{"compound": "Ag5LiBr6", "space_group": "P3m1", "system": "spin-unpolarized", "method": "r2SCAN+D4", "volume [Å³ per atom]": 27.3}
{"compound": "Al2Si2Se7", "space_group": "C2", "method": "r²SCAN", "volume [Å³ per atom]": 25.9}